Computed values

NaScS2 (P63/mmc), temperature: 300, bands: hse06, carriers: holes, doping: 19
functional: perturbation theory (r2SCAN)
electronic relative permittivity ε_el provided to AMSET: 5.5

Tl3SCl (C2/m)
functional: perturbation theory (r2SCAN)
electronic relative permittivity ε_el provided to AMSET: 8.2

GaPN2 (Cc)
functional: perturbation theory (r2SCAN)
electronic relative permittivity ε_el provided to AMSET: 5.0

KTaN2 (I-42d), temperature: 300, bands: hse06, carriers: holes, doping: 19
functional: perturbation theory (r2SCAN)
electronic relative permittivity ε_el provided to AMSET: 5.1

2H-plumbous iodide, temperature: 300, bands: hse06, carriers: electrons, doping: 19
functional: perturbation theory (r2SCAN)
electronic relative permittivity ε_el provided to AMSET: 5.7

LiAgS (F-43m), temperature: 300, carriers: holes, doping: 19
functional: r2SCAN
electronic relative permittivity ε_el provided to AMSET: 6.2
zero-frequency dielectric constant ε(0) given to AMSET: 13.4
ħω_po: 36 meV
P-wave modulus (AMSET input): 82 GPa

PdCl2 (C2/m), temperature: 300, bands: hse06, carriers: holes, doping: 19
functional: perturbation theory (r2SCAN)
electronic relative permittivity ε_el provided to AMSET: 4.7

molybdenum sulfoselenide (P-3m1), temperature: 300, bands: hse06, carriers: holes, doping: 19
functional: perturbation theory (r2SCAN)
electronic relative permittivity ε_el provided to AMSET: 12.4

Pd2BrCl3 (P1), temperature: 300, bands: hse06, carriers: holes, doping: 19
functional: perturbation theory (r2SCAN)
electronic relative permittivity ε_el provided to AMSET: 6.3

magnesium orthogermanate (P4122), temperature: 300, bands: hse06, carriers: electrons, doping: 19
functional: perturbation theory (r2SCAN)
electronic relative permittivity ε_el provided to AMSET: 3.1

beta-trisilicon tetranitride (P63/m), temperature: 300, bands: hse06, carriers: electrons, doping: 19
functional: perturbation theory (r2SCAN)
electronic relative permittivity ε_el provided to AMSET: 4.0

KNa2BN2 (I4/mmm)
functional: perturbation theory (r2SCAN)
electronic relative permittivity ε_el provided to AMSET: 3.0

β-indium(II) selenide
functional: r2SCAN
electronic relative permittivity ε_el provided to AMSET: 7.1
CBM deformation potential E_def: 3.9 eV
AMSET-calculated n-type mobility at 600 K along the axis with the second-highest mobility: 184 cm²/Vs
fraction of electron scattering due to polar phonons in the pure crystal at 600 K: 96 %
electrical conductivity at an electron concentration of 10¹⁹ cm⁻³ and 600 K (AMSET): 448 S/cm
electron mobility at n = 10¹⁹ cm⁻³ and 600 K (AMSET): 280 cm²/Vs

Ac2O2Te (I4/mmm), temperature: 300, bands: hse06, carriers: holes, doping: 19
functional: perturbation theory (r2SCAN)
electronic relative permittivity ε_el provided to AMSET: 5.6

Cu2Mg2Se3 (R-3m), temperature: 300, bands: hse06, carriers: holes, doping: 19
functional: perturbation theory (r2SCAN)
electronic relative permittivity ε_el provided to AMSET: 7.6

zinc indium telluride (I-4), temperature: 300, bands: hse06, carriers: electrons, doping: 19
functional: perturbation theory (r2SCAN)
electronic relative permittivity ε_el provided to AMSET: 8.7

GeP2 (Pbam), temperature: 300, bands: hse06, carriers: holes, doping: 19
functional: perturbation theory (r2SCAN)
electronic relative permittivity ε_el provided to AMSET: 8.7

Ba2AsI (R-3m)
functional: perturbation theory (r2SCAN)
electronic relative permittivity ε_el provided to AMSET: 5.5

ThH2I2 (P-3m1), temperature: 300, carriers: holes, doping: 19
functional: r2SCAN
electronic relative permittivity ε_el provided to AMSET: 5.9

Li2ThN2 (P-3m1), temperature: 300, carriers: holes, doping: 19
functional: r2SCAN
electronic relative permittivity ε_el provided to AMSET: 6.2
zero-frequency dielectric constant ε(0) given to AMSET: 23.7
ħω_po: 71 meV
P-wave modulus (AMSET input): 206 GPa

Ge2TeSe (R3m), temperature: 600, bands: hse06, carriers: holes, doping: 19
functional: perturbation theory (r2SCAN)
electronic relative permittivity ε_el provided to AMSET: 29.7

LiRhS2 (R-3m), temperature: 300, bands: hse06, carriers: holes, doping: 19
functional: perturbation theory (r2SCAN)
electronic relative permittivity ε_el provided to AMSET: 10.9

bismuth sulphide (R-3m), temperature: 300, bands: hse06, carriers: electrons, doping: 19
functional: perturbation theory (r2SCAN)
electronic relative permittivity ε_el provided to AMSET: 11.5

Sc2GeI2 (R-3m)
functional: perturbation theory (r2SCAN)
electronic relative permittivity ε_el provided to AMSET: 11.9

LiSrBi (P63/mmc), temperature: 600, bands: hse06, carriers: electrons, doping: 19
functional: perturbation theory (r2SCAN)
electronic relative permittivity ε_el provided to AMSET: 9.8

Ho2SeS2 (Immm)
functional: perturbation theory (PBEsol)
electronic relative permittivity ε_el provided to AMSET: 6.7